Computed values

monoclinic NpSi2 (C2/c), tantalum incorporated on the neptunium sublattice, 1 in 8
functional: GGA-PBEsol
substitution energy E_sub: 1.2 eV